Simulation summary

crystal & system & functional & remark & result \\
\hline
otherwise Cl-passivated Si(001)-2×1 surface & reaction SiH3CH3(g) → SiH2CH3* + H* (dissociative adsorption) at the two atoms of one dimer (bare Si and bare Si), periodic surface cell, 2.36 nm² & transition-state theory on rev-vdW-DF2//r2SCAN+rVV10 & r2SCAN+rVV10 missed its lab check on barriers & lg(r/s⁻¹) per free surface site, gas → TS, 1 Torr, 400 °C 4.1; lg(r/s⁻¹) per free surface site, gas → TS, 1 Torr, 600 °C 3.6; lg(r/s⁻¹) per free surface site, gas → TS, 1 Torr, 800 °C 3.4; lg(r/s⁻¹) per free surface site, gas → TS, 1 Torr, 1000 °C 3.2; log k (base 10, s⁻¹) referenced to the adsorbed state, T = 400 °C 10.2; log k (base 10, s⁻¹) referenced to the adsorbed state, T = 600 °C 10.7 \\
alpha-cristobalite SiO2 (101) surface, single silanol coverage 4.9 /nm² & reaction O-SiMe3* + O3 → O-SiMe2(CH2-OOOH)* (oxidant's insertion; following O-H* + SiMe3(NMe2) → O-SiMe3* + HNMe2; the grafted Si is bonded to one O of the surface), periodic surface cell, 1.63 nm² & transition-state theory on HSE06-D3(BJ)//r2SCAN+rVV10 & not checked against measurements; a spin crossing wasn't calculated; one determinant describes ozone poorly & lg(r/s⁻¹) per free surface site, gas → TS, 1 Torr, 100 °C -3.6; lg(r/s⁻¹) per free surface site, gas → TS, 1 Torr, 200 °C -2.3; lg(r/s⁻¹) per free surface site, gas → TS, 1 Torr, 300 °C -1.4; lg(r/s⁻¹) per free surface site, gas → TS, 1 Torr, 400 °C -0.8; log k (base 10, s⁻¹) referenced to the adsorbed state, T = 100 °C 3.7; log k (base 10, s⁻¹) referenced to the adsorbed state, T = 200 °C 5.5 \\